{"compound": "Br-substituted a-HfO2 that started with 6.7 OH per nm², with 1.7 Br per nm² replacing OH", "system": "recoil ejection of HfBr from the surface, outward normal recoil of the entire HfBr group, E = 16.45 eV (5 Hf-O bonds to the substrate, Hf depth 2.58 Å from the topmost atom), 1.19 nm² lateral cell, 0 K, 1 trajectory, ejected fragment = kicked atoms + ligands carried along − any that split off", "method": "r2SCAN molecular dynamics", "remark": "may be off, as the trajectory didn't conserve energy well; a learned potential made the glass", "greatest force pulling the departing fragment back [eV/Å]": 7.58, "rise of the departing fragment at the greatest force [Å]": 1.19}
{"compound": "bare (0001) surface of β-Si3N4 in a reconstructed form", "system": "recoil ejection of Si from the surface, kick 25° from the outward normal at a random open azimuth to the Si atom, which has 3 Si-N bonds to the surface and lies 0.66 Å below the highest atom, 1.50 nm² cell at 0 K, one trajectory after a recoil of 19.74 eV, the departing fragment being the kicked atoms with any ligands that hung on them, less any that have broken away", "method": "r2SCAN molecular dynamics", "greatest force pulling the departing fragment back [eV/Å]": 5.92, "rise of the departing fragment at the greatest force [Å]": 2.47}
{"compound": "HF-modified (5.2 nm⁻²) reconstructed a-InGaZnO4 surface with OH", "system": "recoil ejection of ZnF from the surface, 10.98 eV recoil along the outward surface normal applied to ZnF as a unit, bridging ligands included, 3 Zn-O, 1 Zn-F and 1 F-Zn surface bonds, Zn 3.80 Å beneath the topmost atom, 1.16 nm² supercell, T = 0 K, single MD trajectory, fragment taken as the kicked atoms with any ligands carried along, less any that detached", "method": "r2SCAN molecular dynamics", "remark": "may be off, as the trajectory didn't conserve energy well; a learned potential made the glass", "greatest force pulling the departing fragment back [eV/Å]": 3.99, "rise of the departing fragment at the greatest force [Å]": 1.06}